Simulation summary

- [HfF2(OH)4]²⁻ dianion in the aqueous phase, S = 0 state in an octahedral environment: ωB97M-V/SMD//B3LYP-D4 with no outer waters lowest Wiberg bond order from Hf to F 0.54, highest Wiberg bond order from Hf to F 0.55, lowest Wiberg bond order from Hf to hydroxide 0.64, highest Wiberg bond order from Hf to hydroxide 0.67
- wz-GaN with a cation-site Sc concentration of 66.7%, zero stress, one Sc32Ga16N48 special quasirandom structure (SQS): r²SCAN+rVV10 (remark: this method missed its lab check) optical permittivity perpendicular to c 6.25, optical permittivity along c 6.84
- bare Ru(0001), surface Ru atom (bonded to 9 Ru, and to F of the adsorbate; level with the adsorbate-free surface's top heavy atom; one of 9 alike) beside reacted ClF3 (split into Cl (on Ru) and 3 × F (on Ru)), coverage 0.99 per nm²: r²SCAN on r²SCAN+rVV10 geometries (remark: other products may be lower) Bader charge of Ru (ground state) 0.17 e, Bader charge of Ru (with the core hole, counting its charge) -0.12 e, range of the initial-state Ru 3d5/2 shifts over the like atoms (highest less lowest) 0.07 eV
- β-N4Si3, pair made of a silicon-on-nitrogen antisite and silicon-site magnesium, charge +1, Cs symmetry, local vibrational mode: the only one, mostly of atoms other than the defect's Si, in a phonon gap: DFT (r2SCAN) share of the mode's kinetic energy (on an N 1.88 Å from the defect's Si) 0.27, share of the mode's kinetic energy (on an N 2.02 Å from the defect's Si, the higher in share of 2 such) 0.15, share of the mode's kinetic energy (on an N 2.02 Å from the defect's Si, the lower in share of 2 such) 0.14
- (Zn, Si)-codoped w-AlN with Zn on 8.33% and Si on 8.33% of cation sites, zero stress, one Al40Zn4Si4N48 special quasirandom structure (SQS): r²SCAN+rVV10 density 3.541 g/cm³, effective polar phonon frequency (perpendicular to c) 658 cm-1, effective polar phonon frequency (along c) 608 cm-1
- zinc-blende AlP [F-43m], O on P's site: hybrid DFT (HSE06) (remark: this method missed its lab check on levels) zero phonon line (hole capture at charge 0) 1.76 eV, relaxation energy (hole capture at charge 0) 0.47 eV, mean phonon energy (hole capture at charge 0) 38 meV, lower bound on the Huang Rhys factor (hole capture at charge 0) 12.4, classical barrier to nonradiative capture (hole capture at charge 0) 0.88 eV, emission peak if radiative (hole capture at charge 0) 1.29 eV
- one added water molecule (whole or as two hydroxyls) in amorphous In-Ga oxide (In:Ga = 1:1), at a site beside a void where it rests at charge 0 as two hydroxyls, with O bonded to Ga at 1.87 Å, In at 2.08 Å, and O bonded to Ga at 2.03 Å, In at 2.17 Å: DFT (r2SCAN) (remark: a learned potential made the glass; not checked against measurements, and a related check on crystals missed; one site in one model) energy as two hydroxyls less that as the whole molecule -0.27 eV
- product complex of the gas-phase ligand exchange Pt(MeCp)(CH3)3 + AlI3 → Pt(MeCp)(CH3)2I + Al(CH3)I2, multiplicity: singlet: ωB97M-V//ωB97X-D3(BJ) (remark: not checked against measurements) enthalpy at 298 K relative to the separated reactants -90.1 kJ/mol
- In-Ga-Zn oxide (amorphous, 4:1:1 metal atomic ratio), O atom (neighbours Zn at 2.01 Å (which has 4 O), In at 2.16 Å (6 O), In at 2.17 Å (7 O), In at 2.44 Å (6 O)), defect-free, melt-quenched sample 4, broadened by 1 eV, energy scale aligned to the experimental peak of ZnO: r²SCAN with half a core hole (remark: such values missed their lab check; a learned potential made the glass) onset of the O K-edge absorption (where the cross-section reaches 0.25 Mb) 531.20 eV, centroid of the O K-edge absorption (over 528 to 548 eV) 538.54 eV, peak energy of the O K-edge absorption (1st of 3 peaks) 533.2 eV, peak energy of the O K-edge absorption (2nd of 3 peaks) 539.2 eV, peak energy of the O K-edge absorption (3rd of 3 peaks) 544.6 eV
- HfO2(001) (monoclinic, hydroxylated, 7.6 bridging OH/nm²), gain peak (mostly the O-H stretch of weakly hydrogen-bonded OH bonded to two Hf) in the infrared difference spectrum (after less before, reacting groups only, field normal to the surface, 20 cm-1 line width) of the step O-H* + HfCl4 → O-HfCl3* + HCl, in-plane cell area of 1.1 nm²: r²SCAN+rVV10 (remark: not checked against measurements; the product may have lower forms) infrared intensity gained (per cell, as that of one line of the same height) 56 km/mol
- TiN (100), bare, reaction Si2Cl6 → Si(SiCl3)Cl2* + Cl*, A = 1.16 nm² per cell: RPBE//r²SCAN+rVV10 (remark: not checked against measurements; the product is barely a minimum) reaction energy (from the separated reactants to the adsorbed products) -0.26 eV
- hydroxylated α-cristobalite SiO2(101) with 4.9 single silanols per nm², reaction O-Hf(NEt2)3* + NH3 → O-Hf(NH2)(NEt2)2* + HNEt2 (co-reactant's ligand exchange; following O-H* + Hf(NEt2)4 → O-Hf(NEt2)3* + HNEt2; the grafted Hf is bonded to one O and one OH of the surface), A = 1.63 nm² per surface cell: r²SCAN+rVV10 (remark: this method missed its lab check on barriers; a higher saddle may lie on the way; a lower path may exist) activation barrier (from the adsorbed state) 1.15 eV, transition-state energy (relative to the separated reactants) 0.42 eV, reverse barrier (from the adsorbed products) 0.54 eV
- HCO adsorbed on Rh(211): r²SCAN+rVV10//rev-vdW-DF2 (remark: the same calculation in rev-vdW-DF2 missed its lab check; the slab's lower magnetic state isn't used) formation energy (against CH4(g), H2O(g) and H2(g)) 0.96 eV
- tetragonal PTa [#109], isolated [100] wire in vacuum, 0.49 nm in diameter,, Ta2P2 per period, 4 atoms in total: DFT (r2SCAN) (remark: this method missed its lab check on elements' work functions; counted from a Fermi level inside its gap) work function 4.11 eV
- CH3Cl/C54-TiSi2(131) (Si/Ti-terminated, axis convention a < b < c): rev-vdW-DF2 (remark: this method missed its lab check) adsorption energy (negative if bound) -0.94 eV, formation energy (against CH4(g), HCl(g) and H2(g)) -0.09 eV
- H_O in a-GaZnO (Ga:Zn = 5:1), averaged over sites: hybrid DFT (HSE06) (remark: a learned potential made the glass; not checked against measurements) reaction energy per H of filling the vacancy from H2 gas (negative if favourable) (charge 0 when empty and +1 when filled, Fermi level at the conduction band minimum) 0.46 eV, reaction energy per H of filling the vacancy from H2 gas (negative if favourable) (charge +2 when empty and +1 when filled, Fermi level at the conduction band minimum) -1.05 eV